Calculated properties

clean TiN(100), full inhibitor layer of imidazole (bound by imidazole → C3H3N2* + ½ H2), inhibitor coverage 3.9 nm⁻² (molecules), 1.78 nm² cell by RPBE//r2SCAN+rVV10 (remark: r2SCAN+rVV10 missed its lab check on layers' densities and losses) → total reaction energy of the layer divided by its number of molecules 0.20 eV, ΔE for re-adding the most weakly bound molecule to the layer 0.63 eV
aqueous cleavage of the Al-N bond of [Al(OH)3-NH2]⁻ (a cluster model of AlN in an alkali) by water, hydrolysis in pure water, 3 additional explicit water molecules by DLPNO-CCSD(T)/CBS//B3LYP-D4 plus ωB97M-V/SMD solvation (remark: this method missed its lab check; the change with temperature is unreliable; the metal has fewer neighbors than in many solids, so may react far more easily than its film; the metal may hold too few waters; ωB97M-V's barriers on metals are below measured ones) → log10 of the per-bond transition state theory rate in s⁻¹ at 80 °C in pure H2O 12.5, log10 of the per-bond transition state theory rate in s⁻¹ at 160 °C in pure H2O 12.8
thermal Rh ALD recipe on Rh(111) with a Rh(HFAC)(CO)₂ dose, then a dose of O₃, then one of H₂, doses: 10 Pa for 2 s then 100 Pa for 10 s then 100 Pa for 10 s, with 5 s purges, hfac: hexafluoroacetylacetonate by a mean-field microkinetic model on r2SCAN+rVV10//rev-vdW-DF2 (worse than guessing on published processes) (remark: this model missed its lab check; the model has no sink for the precursor's carbon, so any that stays limits growth; no sign that the precursor is stable; the slab's lower magnetic state isn't used) → maximum ALD window temperature in a 50–400 °C scan 400 °C
gas-phase reaction AlCl2(OMe) → AlCl(OMe) + Cl by PBE0-D3(BJ) (remark: not checked against measurements) → bond strength as the dissociation enthalpy at T = 298 K 475.6 kJ/mol, ΔS of reaction at T = 298 K and p = 1 bar 135 J/(mol K)
monolayer SnTe (SnS type), +4% isotropic in-plane strain, all dipoles reversed in unison, cell fixed along the path by PBEsol (remark: not checked against measurements) → ferroelectric switching barrier 3.89 meV per 4-atom cell
low-density amorphous InGaZnO₄ (5.24 g/cm³), O atom (bonded to 1 In and 2 Ga; 3.96 Å from the defect) at an O vacancy holding two H (charge +2; as one H on metal and a hydroxyl; the missing O was bonded to 2 Ga and 1 Zn; nearest metals Ga at 1.9 Å, Ga at 1.9 Å, Zn at 2.6 Å, In at 3.6 Å and Ga at 3.8 Å) by LAK on r2SCAN geometries (remark: such values missed their lab check; a learned potential made the glass) → ¹⁷O quadrupole coupling constant (C_Q) 5.07 MHz
In-Ga-Zn oxide (amorphous, 3:1:1 metal atomic ratio), Zn atom (neighbours O at 1.88, 1.95 and 1.97 Å; H at 1.68 Å; nearest metal Zn at 2.88 Å; 1.68 Å from the defect) at an O vacancy holding one H (charge -1; as H on metal; the missing O was bonded to 3 In; nearest metals In at 1.8 Å, In at 2.0 Å, In at 2.5 Å, Zn at 2.6 Å and In at 3.6 Å) by HSE06 ΔSCF on r2SCAN geometries (remark: not checked against measurements; a learned potential made the glass; metals trap two of the electrons, and in HSE06 such forms are almost never as stable as charge +1; without the cell's charged background, about 0.2 eV higher per unit of positive charge) → Zn 2p core-level binding energy shift relative to the Zn average in the defect-free film -0.35 eV
(2×1) oxygen-covered Mo(110) surface at half-monolayer coverage in threefold sites, reaction WF6 → WF5* + F* (dissociative adsorption), 1.12 nm² supercell by r2SCAN+rVV10 → ZPE contribution to the adsorption energy of the precursor state before reaction 0.03 eV
H-covered Ge(111), reaction BCl3(g) + H* → BCl2* + HCl(g) (exchange with a surface group; the two bonds swap partners) at a surface Ge atom, 1.25 nm² cell by transition-state theory on rev-vdW-DF2//r2SCAN+rVV10 (remark: not checked against measurements) → lg(r/s⁻¹) per free surface site, gas → TS, 1 Torr, 300 °C -7.5, lg(r/s⁻¹) per free surface site, gas → TS, 1 Torr, 400 °C -6.1, lg(r/s⁻¹) per free surface site, gas → TS, 1 Torr, 500 °C -4.9, log10 of the rate constant in s⁻¹ from the adsorbed state at 300 °C 1.8, log10 of the rate constant in s⁻¹ from the adsorbed state at 400 °C 3.4, log10 of the rate constant in s⁻¹ from the adsorbed state at 500 °C 4.7
CHCHCHCHCHCH* → 2 CHCHCH* on Cu(111) by non-spin-polarized r2SCAN+rVV10//rev-vdW-DF2 in VASP (remark: the same calculation in rev-vdW-DF2 missed its lab check; these minima needn't be the lowest) → ΔE‡_fwd relative to the local minimum adjoining the TS on the reactant side 0.749 eV, reverse barrier from the local minimum just after the transition state 0.100 eV
alpha-quartz SiO₂ in P3₂21, No. 154, C atom occupying an O lattice site complexed with a C atom occupying a Si lattice site, charge +1, spin 1/2, about C1 symmetry, nucleus: Si with 4 O at 1.59 to 1.70 Å, 4.01 Å from the atom with the most spin by HSE06 → atomic spin population (Voronoi partitioning) 0.003 electrons, s-projected spin magnetization within the atom's PAW sphere 0.001 electrons, PAW-sphere p spin population of the atom 0.001 electrons, Nd↑ − Nd↓ in the atom's PAW sphere 0.001 electrons
In-Ga-Zn oxide (amorphous, 4:2:3 metal atomic ratio), O atom (bonded to 1 In and 2 Zn; to 1 In and 3 Zn without the defect; 3.32 Å from the defect) at an O vacancy (charge +2; the missing O was bonded to 1 In, 1 Ga and 1 Zn; nearest metals Zn at 2.0 Å, Ga at 2.5 Å, In at 2.5 Å, Zn at 3.2 Å and Ga at 3.6 Å) by r2SCAN (remark: such values missed their lab check; a learned potential made the glass; the sign means little, as η is near 1) → ¹⁷O quadrupole coupling constant (C_Q) 3.72 MHz, asymmetry parameter η of the electric field gradient tensor 0.97
a shorted capacitor of wurtzite Al0.86Sc0.14N (0001) between Pt(111) electrodes, 8 cation planes thick, ordered alloy with zigzag chains of the rarer cation, fcc Pt strained to fit the film, abrupt single-domain model by r2SCAN+rVV10 (remark: not checked against measurements) → lower principal misfit strain in the electrode fitted to the film (+ tensile, − compressive) 0.3 %, electrode ε1 (higher principal value, matched to film, tensile +) 0.6 %
polar orthorhombic (Pca21) HfO₂ with Mg on 3.12% of the cation sites and compensating vacancies on 1.56% of the O sites, lattice-matched to the polar phase's (001) plane under +3% biaxial strain, own minimum-energy orientation, cation disorder from a single Hf₃₁MgO₆₃ SQS by LDA (remark: not checked against measurements) → energy relative to the polar o-phase (Pca2_1) film -24.4 meV per formula unit
rhombohedral NbKO₃ by PBEsol (remark: the same calculation in r2SCAN+rVV10 missed its lab check; the cell is polar, so this may be a frozen ferroelectric's response; one mode may be slightly unstable) → static dielectric constant ε0 (at 0 K) 45.4
In-Ga-Zn oxide (amorphous, 4:1:1 metal atomic ratio), O atom (bonded to 3 In and 1 Zn; 3.56 Å from the defect) at interstitial H (charge -1; as a hydroxyl; nearest metals In at 2.5 Å, Zn at 2.6 Å, In at 2.7 Å, In at 2.7 Å and In at 3.0 Å) by HSE06 on r2SCAN geometries (remark: such values missed their lab check; a learned potential made the glass; it may ionize in a larger cell; metals trap two of the electrons, and in HSE06 such forms are almost never as stable as charge +1) → ¹⁷O quadrupole coupling constant (C_Q) -1.24 MHz